Computed values

With r2SCAN, we obtain for B trapped at a vacancy of N in TiN (Fm-3m) (B next to 6 Ti) a vibrational energy ħω of B in the fixed host (lowest of three modes) of 87 meV, a vibrational energy ħω of B in the fixed host (middle of three modes) of 87 meV and a vibrational energy ħω of B in the fixed host (highest of three modes) of 87 meV.